Calculations on the (103) SmNi₂Si₂ surface in I4/mmm, No. 139 (ISPIN = 1) with r²SCAN yield a surface energy of 1.5 J/m².
With r²SCAN+rVV10, we obtain for the (010) Cs₆NaPb₅Br₁₈ surface in P1̄, No. 2 (remark: perhaps lowered by a distortion) a surface energy of 0.2 J/m².
Calculations on the (0001) surface of TaSi2N4 in P63/mmc with r²SCAN yield a surface energy of 0.1 J/m².
With r²SCAN+rVV10, we obtain for the (001) Na₃W₁₀Si₁₆ surface in I4/mmm, No. 139 a surface energy of 0.3 J/m².